| Crystal | Theory | Nearest W neighbor distance at the minimum-energy binding site [Å] | Adatom height at the lowest-energy site, relative to the outermost atom of the clean surface [Å] | Bader partial charge at the energetically preferred site [e] | Magnitude of the Hirshfeld atomic spin population N↑ − N↓ of the adatom at the minimum-energy site [μ_B] |
|---|---|---|---|---|---|
| a single Pd adatom on W(110) | r2SCAN+rVV10 | 2.55 | 1.96 | -0.53 | 0.00 |